r2SCAN shifted to the HSE06 gap predicts that PrCd₃P₃ [P6₃/mmc] has a refractive index perpendicular to the c axis at 589 nm of 4.31 and a n (E ∥ c, λ = 589 nm) of 4.41.
DFT (r2SCAN) predicts that ruthenium-99 Mössbauer spectra of TiMnRu₂ [P4/mmm] has a chemical isomer shift of Ru relative to ruthenium metal of -0.08 mm/s, a nuclear quadrupole coupling constant of ruthenium of 0.10 mm/s, an EFG V_zz (Ru) of 1.32 ×10²¹ V/m² and an EFG asymmetry (Ru) of 0.90.
DFT (r2SCAN) predicts that Sr3LaSi8 [P-4m2] has a ⟨V_Bader⟩(Sr) of 18.6 Å^3, a ⟨V_Bader⟩(La) of 23.0 Å^3 and a ⟨V_Bader⟩(Si) of 24.0 Å^3.
r2SCAN+rVV10 gives C24H10Cr2F4O10P2 [P-1] a hole effective mass along a direction 15° from [1−10] of 12 m_e and a hole effective mass along a direction 10° from [110] of 37 m_e.
hybrid DFT (HSE06) gives ZnN2H4Te [P21] a theoretical smallest valence-to-conduction band separation at the same k-point of 3.37 eV, a theoretical E_g (with SOC) of 3.28 eV and a theoretical spin-orbit-corrected direct band-gap energy of 3.28 eV.
DFT (r2SCAN) gives Ba₆PtAu₂O [P2₁/c] an average partial charge on barium by Bader partitioning of 1.10 e, an average partial charge on platinum by Bader partitioning of -1.67 e, an average partial charge on gold by Bader partitioning of -1.72 e and an average partial charge on oxygen by Bader partitioning of -1.50 e.
DFT (r2SCAN) gives CrFe₂ [P-3m1] a per-atom electron population of the occupied Cr(3d) states of 5.2, a centre of gravity of the occupied Cr 3d states with respect to the Fermi energy of -2.37 eV, a per-atom electron population of the occupied Fe(3d) states of 6.7 and a centre of gravity of the occupied Fe 3d states with respect to the Fermi energy of -2.82 eV.
DFT (r2SCAN) gives Sr₂Ca₂Ag₁₅ [R-3m] a per-atom electron population of the occupied Ag(4d) states of 9.9 and a centre of gravity of the occupied Ag 4d states with respect to the Fermi energy of -4.94 eV.